First-principles data

- AlAs [F-43m], antiphase boundary on (110), after sliding sideways from the ideal structure, with 2×10²⁰ free electrons per cm³: HSE06 on r2SCAN geometries (remark: not checked against measurements; the cell has little or no gap) fault energy per unit area 922 mJ/m²
- SeZn [F$\bar{4}$3m], ISF lying in the (111) plane, 2% biaxial compressive strain in the plane: HSE06 on r2SCAN geometries (remark: not checked against measurements) fault energy per unit area 9.0 mJ/m²
- GaN [F$\bar{4}$3m], ISF lying in the (111) plane: HSE06 on r2SCAN geometries fault energy per unit area -69.2 mJ/m²
- Au [Fm$\bar{3}$m], coherent (111) twin boundary, ε$_{⊥}$ = +3% (tension positive), energies as enthalpies at the resulting constant normal stress: LDA on r2SCAN geometries (remark: not checked against measurements) fault energy per unit area 8.5 mJ/m²
- Cu$_{3}$Pd [Pm$\bar{3}$m], (001) antiphase boundary, fault vector 1/2[110]: r2SCAN (remark: this method missed its lab check) fault energy per unit area -42.3 mJ/m²
- ZnS [F-43m], intrinsic stacking fault on (111), with 10×10²⁰ free electrons per cm³: LDA on r2SCAN geometries (remark: not checked against measurements) fault energy per unit area 24.7 mJ/m²
- Os [P6$_{3}$/mmc], I1-type BSF on (0001), 2% biaxial compressive strain in the plane: r2SCAN (remark: not checked against measurements) fault energy per unit area 382 mJ/m²
- Al [Fm$\bar{3}$m], coherent (111) twin boundary: RPBE on r2SCAN geometries (remark: not checked against measurements) fault energy per unit area 51.8 mJ/m²
- CSi [P6$_{3}$mc], deformation-type intrinsic stacking fault (I2) on (0001): r2SCAN fault energy per unit area -43.8 mJ/m², unrelaxed fault energy -42.0 mJ/m²
- Ge [Fd$\bar{3}$m], coherent (111) twin boundary, p-type, carrier concentration 2×10²⁰ cm⁻³: HSE06 on r2SCAN geometries (remark: not checked against measurements; the cell has little or no gap) fault energy per unit area 30.1 mJ/m²
- intrinsic stacking fault (ISF) on (111) in random fcc Cu$_{0.667}$Zn$_{0.333}$, segregation not included: PBEsol on r2SCAN geometries (remark: the same calculation in r2SCAN missed its lab check) stacking fault energy -14.0 mJ/m²
- GaSb [F-43m], intrinsic stacking fault on (111), under 3% compressive strain along the plane's normal, counting the work against that constant stress: HSE06 on r2SCAN geometries (remark: not checked against measurements) fault energy per unit area 56.7 mJ/m²
- intrinsic stacking fault (ISF) on (111) in random fcc Au$_{0.917}$Pd$_{0.083}$, segregation not included: RPBE on r2SCAN geometries (remark: the same calculation in r2SCAN missed its lab check) stacking fault energy 40.1 mJ/m²
- AlN [P6$_{3}$mc], I1-type BSF on (0001), 2% biaxial compressive strain in the plane: PBEsol on r2SCAN geometries (remark: not checked against measurements) fault energy per unit area 68.9 mJ/m²
- Mg [P63/mmc], extrinsic stacking fault on (0001): RPBE on r2SCAN geometries (remark: not checked against measurements) fault energy per unit area 52.2 mJ/m²
- AlNi [Pm$\bar{3}$m], (110) antiphase boundary, 1/2[1$\bar{1}$1] shift plus lateral slip off the ideal position, plane biaxially compressed by 2%: LDA on r2SCAN geometries (remark: the same calculation in r2SCAN missed its lab check) fault energy per unit area 553 mJ/m²